Simulation summary

Compound & Space group & Case & Method & Remark & Result \\
\hline
Ti/Mo(110) (single adatom, 3% biaxial tensile strain) & - & - & r2SCAN+rVV10 & not checked against measurements & hopping diffusion barrier in the easiest direction 0.366 eV \\
gas-phase dissociative electron attachment e⁻ + PCl2(hmds) → PCl(hmds)⁻ + Cl & - & hmds: bis(trimethylsilyl)amido & ωB97M-V//ωB97X-D3(BJ) & not checked against measurements & thermochemical threshold energy at 0 K 2.03 eV \\
BaTiO$_3$ (perovskite, 8 f.u. cell, 4 La in place of Ba, 4 Sc in place of Ti) & - & one quasi-random supercell, σ = 0, SG Cc, pseudocubic setting a ≤ b ≤ c, one domain, 0 K, clamped (constant strain) & r2SCAN+rVV10 with PBEsol's Born charges and ε∞ & this method missed its lab check; the cell is polar, so this may be a frozen ferroelectric's response & permittivity between fields of ±1 MV/cm (along b) 53.0; polarization induced by 1 MV/cm (along b, in the stiffer sense) 4.13 μC/cm²; energy density stored at 1 MV/cm (along b, in the stiffer sense) 2.02 J/cm³; polarization induced by 1 MV/cm (along b, in the softer sense) 5.07 μC/cm²; energy density stored at 1 MV/cm (along b, in the softer sense) 2.69 J/cm³ \\
CuCl(110) slab & - & reaction Cu* + Cl* + CO(g) → Cu vacancy + CuCl(CO)(g) at a top Cu atom (originally bonded to 3 Cl), 1.60 nm² surface cell & RPBE//r2SCAN+rVV10 & not checked against measurements; the whole slab distorted, so it may not be the real surface & overall reaction energy per atom removed -0.36 eV \\
Ti(CH2)(CH3) adsorbed on Si/Ti-terminated C54-TiSi2(131) (axes a < b < c) & - & - & optB88-vdW//rev-vdW-DF2 & the same calculation in rev-vdW-DF2 missed its lab check & formation energy (against Ti(s), CH4(g) and H2(g)) -0.05 eV \\
the reaction Ti(CH3)Cl3* + Si* → Ti(CH3)Cl2* + SiCl* on Si/Ti-terminated Ti5Si3(0001) & - & - & harmonic transition-state theory on RPBE//rev-vdW-DF2 & the program warned about an electronic state; the barrier may be too low, as DFT didn't follow the whole path & log10 of the forward rate constant in s⁻¹ (200 °C, per site at unit coverages) 3.4; log10 of the forward rate constant in s⁻¹ (300 °C, per site at unit coverages) 5.0; log10 of the forward rate constant in s⁻¹ (400 °C, per site at unit coverages) 6.2; log10 of the backward rate constant in s⁻¹ (300 °C, per site at unit coverages) 0.6 \\
boron nitride & F$\bar{4}$3m & C at the N position next to Si at the B position, charge +1, spin 1/2, about C3v symmetry, nucleus: C with 3 B at 1.56 to 1.57 Å and 1 Si at 1.74 Å, part of the defect and with the most spin & HSE06 & probably depends on the cell's size & isotropic ¹³C hyperfine coupling a 71.1 MHz; axial ¹³C hyperfine coupling b (A∥ = a + 2b) 28.7 MHz; net spin on the atom (in its Voronoi cell) 0.259 electrons; net s spin on the atom (in its PAW sphere) 0.015 electrons; net p spin on the atom (in its PAW sphere) 0.165 electrons \\
SnO$_2$ (tetragonal, P42/mnm) with 4.17% V occupancy of the Sn site (1.1×10²¹ cm⁻³) & - & periodic dopants in the neutral charge state, lattice vectors of the r2SCAN-relaxed undoped host, spin-orbit effects omitted & TASK on r2SCAN geometries & not checked against measurements & calculated mean energy of the second-lowest majority-spin V d level in the gap (above the valence band edge) 2.38 eV; calculated bottom of the second-lowest majority-spin V d level in the gap (above the valence band edge) 2.30 eV; calculated top of the second-lowest majority-spin V d level in the gap (above the valence band edge) 2.45 eV; filling of the second-lowest majority-spin V d level in the gap 0.0 %; share on V of the second-lowest majority-spin V d level in the gap 83 % \\
clean (111) surface of iridium & - & C atom (in C2H6N; bonded to 3 H and N; one of 2 alike) of the adsorbed product of the step Ti(NMe2)4 → Ti(NMe2)3* + NMe2*, adsorption density 0.98 nm⁻² & RPBE ΔSCF on r2SCAN+rVV10 geometries & its lab check passed, but had no case like this; the product may have lower forms & core-level C 1s binding energy (from the Fermi level, calibrated to one measured line) 285.06 eV \\
unpassivated (001) face of β-Mo$_2$N & - & ordered monolayer of the carboxylic acid C5H10O2 (R-COOH → RCOO* + ½ H2, R = butyl) & BEEF-vdW on rev-vdW-DF2 geometries & this kind of calculation missed its lab check; r2SCAN+rVV10's magnetism here may be an artefact & packing density with the lowest energy per molecule (out of 3.69 and 5.54) 3.69 molecules/nm² \\
N$_2$O(ads) on Ru(0001) precovered with cyclopentadienyl (Cp) groups at 1.9 per nm² & - & surface cell area 1.59 nm² & rev-vdW-DF2 & this method missed its lab check on clean surfaces & adsorption energy (negative if bound) -1.50 eV \\
low-cristobalite SiO$_2$(101) (single-silanol coverage: 4.9 nm⁻²) & - & band of the O-H stretch of weakly hydrogen-bonded OH bonded to Si and Zr (one mode per cell) at the reacting site after the step Zr-O-H* + HfCl4 → Zr-O-HfCl3* + HCl (earlier: ZrCl4 binds at O-H and loses Cl as HCl, then H2O replaces the grafted group's Cl with OH, releasing HCl (three times)), cell area 1.6 nm² & PBEsol & the product may have lower forms & mean length of the stretching bonds 0.989 Å \\
pristine NiAl(110) & - & surface Al atom (bonded to 6 Ni and 2 Al, and to Cl of the adsorbate; 0.1 Å above the adsorbate-free surface's top heavy atom) beside intact adsorbed WOCl4, adsorption density 1.08 nm⁻² & RPBE ΔSCF on r2SCAN+rVV10 geometries & its lab check passed, but had no case like this; partly dissociated, with a bond stretched by over 18%; its calibration, in a metal, may not carry over & core-level Al 2p3/2 binding energy (from the Fermi level, calibrated to one measured line) 72.84 eV \\
a-In–Ga–Zn–O with cation ratio In:Ga:Zn = 1:1:2 & - & defect-free, melt-quenched sample 7 & HSE06 ΔSCF on r2SCAN geometries & such values missed their lab check; a learned potential made the glass & change in the mean binding-energy difference O 1s less In 3d (relative to crystalline In2O3) 0.11 eV; change in the mean binding-energy difference O 1s less Ga 2p (relative to crystalline β-Ga2O3) -0.31 eV; change in the mean binding-energy difference O 1s less Zn 2p (relative to crystalline ZnO) -0.30 eV \\
gaseous Pt(CO)3(PH3) & - & name: tricarbonyl(phosphine)platinum & binary-encounter-Bethe (BEB) theory on G0W0 levels//ωB97X-D3(BJ) & not checked against measurements & electron-impact ionization rate coefficient (Maxwellian electrons, kT = 2 eV) 8.4e-16 m³/s; electron-impact ionization rate coefficient (Maxwellian electrons, kT = 3 eV) 5.4e-15 m³/s; electron-impact ionization rate coefficient (Maxwellian electrons, kT = 5 eV) 3e-14 m³/s; electron-impact ionization rate coefficient (Maxwellian electrons, kT = 10 eV) 1.5e-13 m³/s \\
α-AlF3(01-12) at its sixfold site & - & reaction Al* + F* + Hdmae(g) → Al(dmae)* + HF(g) (dmae = 2-dimethylaminoethoxide) at a top Al atom (originally bonded to 6 F), 1.92 nm² cell & HSE06-D3(BJ)//r2SCAN+rVV10 & not checked against measurements & reaction energy of the ligand's uptake -0.82 eV \\
interstitial H near the interface of amorphous Y2O3 on amorphous SiO2 & - & 3.7 Å into the amorphous Y2O3 from interface 1, bonded to 1 O at charge +1, bonded to 3 Y at charge -1 & r2SCAN & one site in one model; includes a wider rearrangement of the stack; its depth differs with its charge; the same calculation in HSE06 missed its lab check & transition level above valence band of amorphous Y2O3 (+1/-1) 2.23 eV \\
Si(100)-(2×1):F with F–Si–Si–F dimers & - & surface Si atom (bonded to F and 2 Si, and to O of the adsorbate; 1.4 Å below the adsorbate-free surface's top heavy atom; one of 3 alike) beside reacted RuO4 (split into O2Ru (on Si) and 2 × O (on Si)), adsorption density 0.85 nm⁻² & r2SCAN ΔSCF on r2SCAN+rVV10 geometries & its lab check passed, but had no case like this; other products may be lower & core-level Si 2p3/2 binding energy (from the vacuum level of the adsorbate-free surface, calibrated to one measured line) 107.46 eV; core-level Si 2p3/2 binding-energy shift (relative to the substrate's own line) 1.92 eV; initial-state part of the Si 2p3/2 shift (relative to the substrate's own line) 1.06 eV; final-state (screening) part of the Si 2p3/2 shift (relative to the substrate's own line) 0.86 eV \\
Zn segregant at the Σ11 (332)[1$\bar{1}$0] STGB in fcc Cu & - & replacing the most tightly squeezed copper atom, one solute atom for every 1.20 nm² & r2SCAN & this method missed its lab check & segregation energy from a substitutional site in bulk Cu (negative if bound) 0.02 eV \\
disilicon dinitride oxide & Cmc2$_1$ & sinoite-type, axes ordered c < b < a, [010] uniaxial tension, transverse and shear stresses relaxed & RPBE & not checked against measurements & engineering tensile strain at the peak stress 27.5 % \\
(100)-oriented Si$_{0.5}$Ge$_{0.5}$ with a 2×1 surface whose dimer atoms each carry one F & - & etch step (*Ge)(*Si)(*SiF)GeF + H(g) → (*Si)(*SiF)GeHF + *Ge• (H• breaking the Ge-Ge back bond), at a site with one Ge that starts bonded to F at 1.75, Si at 2.40, Si at 2.47 and Ge at 2.43 Å, whose 2.43 Å bond breaks, 1.22 nm² cell & r2SCAN+rVV10 & one random arrangement of the alloy & length of the new Ge-H bond in the product 1.54 Å \\
near-interface V_P at the HfO$_2$/InP(001) interface, In-terminated & - & 2.0 Å into the InP from interface 2, the lower cation-terminated (001) face of InP against HfO2, at a site bonded to 4 In & HSE06 & one site in one model; one charge is only metastable; the defect moves or rebonds away from this site; includes a wider rearrangement of the stack; not converged with the cell's size; this method missed its lab check & vertical level above valence band of InP (charge -4 to -3) 1.90 eV; relaxation energy after the vertical transition (charge -4 to -3) 0.34 eV; mass-weighted displacement ΔQ between the charge states (-3/-4) 7.2 amu^½ Å \\
Ge(100)-(2×1), with one H on each dimer atom & - & F atom (bonded to Ge of the surface; F-surface Ge 1.79 Å) of reacted XeF2 (split into Xe (with no bond to the surface) and 2 × F (on Ge)), coverage 0.78 per nm² & HSE06 ΔSCF on r2SCAN+rVV10 geometries & not checked against measurements; other products may be lower & core-level F 1s binding-energy shift (relative to F bonded to Xe in gaseous XeF2) -2.12 eV \\
the first transition state in the aqueous oxidation of the Si-Si bond of SiF-Si at a corner of a ten-atom cage cut from silicon and capped with H, as on a (111) face (a cluster model of silicon) by peracetic acid with HF & - & 3 further explicit waters, etchant at 1 mol/L, its parts already together, multistep oxidation; at this point: Si-O forms and 3 H transfers & B3LYP-D4/C-PCM & - & Si-Si distance (bond to the leaving group) 2.349 Å; magnitude of the imaginary frequency 128 cm-1; Si-O distance (forming bond) 2.187 Å; angle between the forming bond and the bond to the leaving group 88 degrees \\